Computed values

| formula | theory | remark | result |
|---|---|---|---|
| amorphous In51Zn23Sn13W13 oxide | r2SCAN+rVV10 | a learned potential made the glass | gravimetric density 6.769 g/cm3; elastic modulus 103 GPa; mean cation coordination number 5.40; mean nearest-neighbour bond distance 2.077 Å; energy of formation from the elements -1.84 eV per atom |
| a-Ge$_{16}$As$_{15}$S$_{40}$Se$_{29}$ | r2SCAN with HSE06's shift | a learned potential made the glass; this method failed a lab check: Tauc gap, between like materials | theoretical optical band gap E$_{g}$ from the Tauc plot 2.15 eV |
| amorphous Si oxynitride with 37% N | r2SCAN+rVV10 | a learned potential made the glass | gravimetric density 2.624 g/cm3; elastic modulus 131 GPa; mean cation coordination number 3.99; mean nearest-neighbour bond distance 1.677 Å; energy of formation from the elements -2.12 eV per atom |
| a-Si$_{72}$N$_{16}$H$_{12}$ (density 2.440 g/cm³) | DFT-r2SCAN | a learned potential made the glass | static relative permittivity 16.4 |